HSE06 on r2SCAN+rVV10 geometries run on antipolar orthorhombic (Pbca) ZrO2 with Al on 6.25% of the cation sites, Sc on 6.25% of the cation sites and compensating vacancies on 3.12% of the O sites, stress-free, one quasi-random Zr28Al2Sc2O62 cell (remark: not checked against measurements; a more distorted form of the stress-free polar phase is lower) finished: ΔE relative to the polar Pca2_1 phase = 2.8 meV per formula unit
a collision-limit estimate on ωB97M(2)//PBE0-D3(BJ) run on gas-phase reaction ZnH(CF3) → ZnH + CF3 (remark: not checked against measurements) finished: log10(k∞,max/s⁻¹) at 200 °C = -16.6, log10(k∞,max/s⁻¹) at 300 °C = -10.6, log10(k∞,max/s⁻¹) at 400 °C = -6.5
r2SCAN run on NTi2 (P4_2/mnm), lithium diffusing by the vacancy mechanism, on the Ti sublattice, in a pair with one Ti vacancy finished: local magnetic moment on Li in the most stable configuration = 0.0 Bohr magnetons, defect-induced volume change upon relaxation, lowest-energy state = -4.0 Å³, shortest Li-N distance in the lowest-energy state = 2.04 Å
LDA run on wurtzite-structure GaN with 16.7% of its cation sites occupied by In, (0001) film, equibiaxial strain 0%, one SQS realization, cell contents Ga40In8N48 (remark: not checked against measurements) finished: longitudinal bulk acoustic wave velocity along the c axis, open circuit = 7.61 km s⁻¹
r2SCAN+rVV10 run on Si(110) with H termination away from the reaction site, reaction SiH2Cl2(g) → SiHCl2* + H* (dissociative adsorption) at two bonded surface atoms (bare Ge and bare Ge), 1.25 nm² supercell finished: Si-Ge bond length of the newly formed bond in the product = 2.40 Å, H-Ge bond length of the newly formed bond in the product = 1.54 Å
r2SCAN on r2SCAN+rVV10 geometries run on clean AlN(10-10), surface N atom (bonded to 3 Al, and to Al of the adsorbate; 0.2 Å above the adsorbate-free surface's top heavy atom; one of 2 alike) beside reacted AlMe2Cl (split into CH3AlCl (on Al and N) and CH3 (on Al)), surface concentration Γ = 1.08 nm⁻² (remark: other products may be lower) finished: initial-state Bader charge of N (no core hole) = -2.40 e, Q_Bader of N (final state, incl. core-hole charge) = -1.77 e, range of initial-state N 1s core-level shifts among like atoms (max − min) = 0.15 eV
r2SCAN+rVV10 run on RuAl(110) slab, initially bare, with S surface coverage of 12.0 atoms per square nanometre, 1.00 nm² supercell (remark: a rebuilt layer, which a real surface needn't reach; r2SCAN+rVV10's magnetism here may be an artefact; this method missed its lab check on level shifts) finished: surface work function = 6.19 eV, work-function difference, modified minus unmodified surface = 1.35 eV
ωB97M-V/SMD//B3LYP-D4 with no outer waters run on aqueous conversion of [In(C6H6O7)(H2O)4]⁺ (pentagonal bipyramidal, singlet, ligand bound by 1 alcohol OH and 2 carboxyl O, protonated at carboxyl O and coordinated alcohol O) to [In(C6H6O7)(H2O)3]⁺ (octahedral, singlet, ligand bound by 1 alcohol OH and 2 carboxyl O, protonated at carboxyl O and coordinated alcohol O), balanced by liquid water; ligand, in any protonation state: citrate (remark: not checked against measurements) finished: Gibbs energy change under standard-state conditions at 25 °C = -7.2 kJ mol⁻¹